Simulation summary

r²SCAN+rVV10 gives the ligand transfer F* + Sn(CH3)4 → CH3* + SnF(CH3)3, which hands CH3 to a top Zn atom (originally bonded to 4 F and 1 O) on (10-10) surface of fluorinated wurtzite-type ZnO, 11.9 F atoms/nm² (1.34 nm² cell) (remark: not checked against measurements; the surface is metastable, as it has a lower form) an energy of the most stable bound configuration located relative to reactants at infinite separation of -0.93 eV and a reaction energy from the most strongly bound state found to the separated products of 1.39 eV. HSE06-D3(BJ)//r²SCAN+rVV10 gives the ligand transfer F* + Zn(CH3)2 → CH3* + ZnF(CH3), which hands CH3 to a top Hf atom (originally bonded to 5 F and 3 O) on HfO2(-111) (monoclinic, fluorinated surface, 18.3 F/nm²) (1.31 nm² cell) (remark: not checked against measurements; the starting site has a lower form; the surface is metastable, as it has a lower form) an energy of the most stable bound configuration located relative to reactants at infinite separation of -1.08 eV and a reaction energy from the most strongly bound state found to the separated products of 2.22 eV. rev-vdW-DF2//r²SCAN+rVV10 gives the ligand transfer F* + AlCl(CH3)2 → Cl* + AlF(CH3)2, which hands Cl to a top Sc atom (originally bonded to 5 F) on ScF3(100), fivefold site (1.62 nm² cell) (remark: not checked against measurements) an energy of the most stable bound configuration located relative to reactants at infinite separation of -2.36 eV and a reaction energy from the most strongly bound state found to the separated products of 2.25 eV.